[LDA] Zn2HfO4 (Pbam), Ta substituting for Hf, 1 in 4 (remark: doubtful: it includes the strain energy of another functional's geometry): ΔE_sub = 3.11 eV
[r2SCAN+D3(BJ)] Pt4S4Se3Te (Pm), Bi-for-S substitution (BiS) (site 3 of 4), 1 of 8 replaced: ΔE_sub = 0.62 eV
[LAK] Li2B2S5 (Cmcm), Ge-for-B substitution (GeB), 1 of 8 replaced (remark: doubtful: it includes the strain energy of another functional's geometry): ΔE_sub = 1.88 eV
[BEEF-vdW] Cu2Ir7Y2La (C2/m), Lu-for-Y substitution (LuY), 1 of 6 replaced (remark: doubtful: it includes the strain energy of another functional's geometry): ΔE_sub = 0.10 eV
[SevenNet-0 (machine-learned potential)] Ag5Sr (F-43m), Y-for-Sr substitution (YSr), 1 of 4 replaced: ΔE_sub = -0.10 eV
[r²SCAN] HfTa2Nb3N6 (P-6m2), S substituting for N (next to 6 Nb), 1 in 24: ΔE_sub = 3.21 eV
[PET-MAD-S 1.6 (machine-learned potential)] Sc3CP (Cmcm), N substituting for C, 1 in 6: ΔE_sub = -2.51 eV
[LDA] Ni5TiSi (P4/mmm), Ag-for-Ni substitution (AgNi) (12-fold site), 1 of 20 replaced (remark: doubtful: it includes the strain energy of another functional's geometry): ΔE_sub = 1.68 eV
[r²SCAN] Heusler Co2FeGe (Fm-3m), Cr-for-Fe substitution (CrFe), 1 of 8 replaced: ΔE_sub = 0.18 eV
[r²SCAN] HgCd3Se2Te2 (Cm), S-for-Te substitution (STe) (next to 2 Cd and 2 Hg), 1 of 8 replaced: ΔE_sub = -0.24 eV
[r2SCAN-L] Au2Yb (I4/mmm), Ta-for-Yb substitution (TaYb), 1 of 9 replaced (remark: doubtful: it includes the strain energy of another functional's geometry): ΔE_sub = 3.00 eV
[PET-MAD-S 1.6 (machine-learned potential)] PbO2 (Pnma), Na substituting for Pb, 1 in 8: ΔE_sub = 4.18 eV
[HSE06] Be2LiNaP2 (P-3m1), Au-for-Be substitution (AuBe), 1 of 8 replaced (remark: doubtful: it includes the strain energy of another functional's geometry): ΔE_sub = 1.58 eV
[PET-MAD-S 1.6 (machine-learned potential)] GeSiC (I-4m2), Ga substituting for Si, 1 in 10: ΔE_sub = -0.40 eV
[optB88-vdW] Ni2Zr2GeSb (Fdd2), Hf-for-Zr substitution (HfZr), 1 of 8 replaced (remark: doubtful: it includes the strain energy of another functional's geometry): ΔE_sub = 0.09 eV
[r2SCAN+D3(BJ)] NaBTiO4 (I-4), Cd-for-B substitution (CdB), 1 of 5 replaced (remark: doubtful: it includes the strain energy of another functional's geometry): ΔE_sub = 6.53 eV
[HSE06] D022 Pd3Nb, Li-for-Pd substitution (LiPd) (site 2 of 2), 1 of 27 replaced: ΔE_sub = 0.91 eV
[PET-OMAD-S (machine-learned potential)] Si5GeSn4 (C2), Pb-for-Si substitution (PbSi) (site 5 of 5), 1 of 15 replaced: ΔE_sub = 0.44 eV
[GGA-PBEsol] orthorhombic perovskite strontium stannate (Pnma), S-for-O substitution (SO) (5-fold site), 1 of 24 replaced: ΔE_sub = 3.66 eV
[PET-OMAD-S (machine-learned potential)] ZrMoSi4C6 (Pmm2), Nb substituting for Zr, 1 in 4: ΔE_sub = 0.32 eV
[HSE06+D3(BJ)] MoWS3Se (P-3m1), As-for-Se substitution (AsSe), 1 of 6 replaced (remark: doubtful: it includes the strain energy of another functional's geometry): ΔE_sub = 1.66 eV
[GGA-PBEsol] Pd3PtFe12 (Im-3m), Cd-for-Pd substitution (CdPd), 1 of 6 replaced (remark: doubtful): ΔE_sub = 0.86 eV
[HSE06] NiO (R-3m), Ca substituting for Ni, 1 in 14 (remark: doubtful: it includes the strain energy of another functional's geometry): ΔE_sub = -2.49 eV
[HSE06] Pt3ZrSe5Te3 (P3m1), I-for-Se substitution (ISe) (site 5 of 5), 1 of 15 replaced (remark: doubtful: it includes the strain energy of another functional's geometry): ΔE_sub = 0.63 eV